Simulation summary

compound  symmetry  system  functional  remark  total-energy difference E − E_C2/c [meV atom⁻¹]
fluorite-type silicon dioxide  No. 225  -  DFT (PBEsol)  -  1102
SbO₂ (antimony(III,V) oxide)  No. 141  -  WC  doubtful: it includes the strain energy of another functional's geometry  218.1
Hf2N2O  C2/m  -  SCAN  doubtful: it includes the strain energy of another functional's geometry  3.04
ferroelectric lithium metatantalate  No. 161  initial symmetry R3c  MACE-MPA-0 (machine-learned potential)  -  -52.17
Nb2O5  P21/m  -  DFT (r2SCAN)  doubtful: it includes the strain energy of another functional's geometry  64.52
Ta2O5  I4/mmm  -  DFT (PBEsol)  -  157.6
paraelectric LiNbO3  R-3c  -  MACE-MPA-0 (machine-learned potential)  -  1.89
rammelsbergite (nickel diarsenide)  -  -  DFT (r2SCAN)  doubtful: it includes the strain energy of another functional's geometry  -95.38
rutile SnO2  P42/mnm  -  rigid-ion Morse (force field)  -  -400.2
alpha-quartz germanium oxide  No. 154  -  DFT (PBEsol)  -  -37.79